Computed values

DFT (PBEsol) gives CuAgCoTi (P4mm) (at 4 GPa) a ρ0λ within the basal plane of 9.517 10⁻¹⁶ Ω m² and a c-axis resistivity scaling figure of merit (ρ0λ) of 20.75 10⁻¹⁶ Ω m².